Calculated properties

Formula, Space group, System, Method, Result
Se, "P3₁21, #152", under biaxial strain of -1.5% in the (0001) plane, revPBE+D3(BJ), strain-induced change in total energy 1.351 meV atom⁻¹; ⟨σ∥⟩ (tension positive) -0.698 GPa
GaAl3PAs3, R3m, +1% biaxial strain in the (0001) plane, PET-MAD-S 1.6 (machine-learned potential), strain-induced change in total energy 2.244 meV atom⁻¹; ⟨σ∥⟩ (tension positive) 1.566 GPa
Ga₇P₅As₂, "R3m, #160", under biaxial strain of +3% in the (101̄0) plane, DFT-PBE, strain-induced change in total energy 17.58 meV atom⁻¹; ⟨σ∥⟩ (tension positive) 4.263 GPa
ordered Ge₀.₇₅Si₀.₂₅, "P3m1, #156", under biaxial strain of -1.5% in the (0001) plane, DFT-r2SCAN, strain-induced change in total energy 6.970 meV atom⁻¹; ⟨σ∥⟩ (tension positive) -3.144 GPa
hexagonal La₂O₃, -, under biaxial strain of -0.5% in the (0001) plane, PBE+D3(BJ), strain-induced change in total energy 0.605 meV atom⁻¹; ⟨σ∥⟩ (tension positive) -1.182 GPa
lithium gold fluoride (LiAuF₆), "R3̄, #148", under biaxial strain of +0.8% in the (0001) plane, DFT-PBEsol, strain-induced change in total energy 0.091 meV atom⁻¹; ⟨σ∥⟩ (tension positive) 0.176 GPa
gamma-Zn₃P₂O₈, -, [001]–[010] shear strain: +1.5%, PET-OMat-S (machine-learned potential), strain-induced change in total energy 0.278 meV atom⁻¹; shear stress σs 0.447 GPa
HfZr4CN4, R3m, +1.5% biaxial strain in the (0001) plane, PET-MAD-S 1.6 (machine-learned potential), strain-induced change in total energy 6.827 meV atom⁻¹; ⟨σ∥⟩ (tension positive) 5.895 GPa
ordered Sn₀.₂₅Ge₀.₁₂₅Si₀.₆₂₅, "R3m, #160", under biaxial strain of -1% in the (100) plane, DFT-PBE, strain-induced change in total energy 2.249 meV atom⁻¹; ⟨σ∥⟩ (tension positive) -1.499 GPa
Mg-Au-Ag compound Mg₂AuAg, "Fm3̄m, #225", under biaxial strain of -1.5% in the (111) plane, EAM (force field), strain-induced change in total energy 5.123 meV atom⁻¹; ⟨σ∥⟩ (tension positive) -2.887 GPa
SnSiO4, Cmmm, "+1% biaxial strain in the (001) plane, other dimensions held", rigid-ion Morse (force field), strain-induced change in total energy 3.739 meV atom⁻¹; ⟨σ∥⟩ (tension positive) 5.801 GPa
BiSb₃S₆, -, "nanosheet, +0.8% in-plane biaxial strain", PBE+D3(BJ), strain-induced change in total energy 0.924 meV atom⁻¹; mean normal membrane stress (tension positive) 0.681 N/m